Calculated properties

orthorhombic Br2 Li5 N1 (space group No. 71) was studied in r²SCAN, where its mean phonon frequency (Li) equals 345 cm-1, its mean phonon frequency (N) equals 434 cm-1 and its mean phonon frequency (Br) equals 86 cm-1.